nickel disilicide (NiSi2) (Fm-3m), Na diffusing by the vacancy mechanism, occupying the Si lattice site, associated with a missing Si atom by r2SCAN meta-GGA -> Bader charge on Na at the saddle point 0.76 e, m_Na at the TS 0 μ_B, V_rel (saddle point) -1.1 Å3, d_min(Na-Ni) at the TS 2.45 Å, d_min(Na-Si) at the TS 2.69 Å
Na atom dissolved interstitially in amorphous NbN, largest interstitial voids as initial sites, relaxed, arithmetic mean over sites by r2SCAN meta-GGA (remark: a learned potential made the glass) -> Na Bader charge in the transition state for the lowest-barrier migration hop 0.79 e, Bader volume of Na at the transition state of the easiest hop 6.8 Å3, on-site magnetic moment of sodium at the saddle point of the lowest-activation-energy hop 0 μ_B, shortest interatomic distance to Na at the saddle point of the minimum-barrier jump 2.11 Å
rhodium monosilicide (RhSi) (Pnma), one excess Na atom, occupying a Si site after displacing its Si atom by r2SCAN meta-GGA -> Na Bader charge 0.75 e, Na magnetic moment 0 μ_B, Ω_rel 19.7 Å3, shortest sodium-silicon distance 2.39 Å, shortest sodium-rhodium distance 2.40 Å